First-principles data

Within HSE06 hybrid DFT, orthorhombic SrPb<sub>4</sub>S<sub>5</sub> (space group Immm, #71) is found to have a direction-averaged hole mass m<sub>h</sub> (harmonic mean) of 0.223 m_0, a G<sub>Hill</sub> of 31.16 GPa, a Hill-averaged Young's modulus of 78.89 GPa, a max. Γ phonon freq. (computed cell) of 239.4 1/cm, an isotropic Poisson ratio (VRH) of 0.266 and a longitudinal wave velocity of the polycrystalline aggregate of 3.827 km/s. Within DFT (PBEsol), rhombohedral Cs<sub>2</sub>PbSe<sub>2</sub>O<sub>8</sub> (space group R-3m, #166) is found to have a direction-averaged hole mass m<sub>h</sub> (harmonic mean) of 2.728 m_0, a G<sub>Hill</sub> of 13.71 GPa, a Hill-averaged Young's modulus of 36.11 GPa, a second-order elastic constant C<sub>11</sub> of 54.38 GPa and a second-order elastic constant C<sub>12</sub> of 32.05 GPa. Within r2SCAN meta-GGA, BSi2P (space group I-42d) is found to have a direction-averaged hole mass m<sub>h</sub> (harmonic mean) of 0.284 m_0. Within r2SCAN meta-GGA, monoclinic K<sub>2</sub>HgCl<sub>4</sub> (space group C2/m, #12) (remark: doubtful) is found to have a direction-averaged hole mass m<sub>h</sub> (harmonic mean) of 1.499 m_0.